Calculated properties

GaTi<sub>2</sub>V<sub>2</sub> in C2/m; r²SCAN + SOC; magnetic anisotropy constant 0.014 MJ/m³; magnetic anisotropy energy 0.0033 meV per magnetic atom
CoInNiSc in F-43m; r²SCAN + SOC; magnetic anisotropy constant -0.12 MJ/m³; magnetic anisotropy energy -0.044 meV per magnetic atom
CoPdZn2 in P4/mmm; r²SCAN + SOC; magnetic anisotropy constant -0.68 MJ/m³; magnetic anisotropy energy -0.22 meV per magnetic atom
C<sub>6</sub>H<sub>8</sub>MnO<sub>4</sub>S<sub>2</sub> in P2<sub>1</sub>2<sub>1</sub>2; r²SCAN + SOC; magnetic anisotropy constant 0.0038 MJ/m³; magnetic anisotropy energy 0.0049 meV per magnetic atom
CoSn<sub>3</sub>Ti<sub>5</sub> in P6<sub>3</sub>/mcm; r²SCAN + SOC; magnetic anisotropy constant 0.054 MJ/m³; magnetic anisotropy energy 0.054 meV per magnetic atom
NbVIr2 in P4/mmm; r²SCAN + SOC; magnetic anisotropy constant 0.11 MJ/m³; magnetic anisotropy energy 0.041 meV per magnetic atom
Cl<sub>6</sub>Fr<sub>2</sub>KMo in Fm-3m; r²SCAN + SOC; magnetic anisotropy constant 0.0002 MJ/m³; magnetic anisotropy energy 0.0004 meV per magnetic atom
F<sub>4</sub>In<sub>2</sub>V in I4/mmm; r²SCAN + SOC; magnetic anisotropy constant 0.018 MJ/m³; magnetic anisotropy energy 0.014 meV per magnetic atom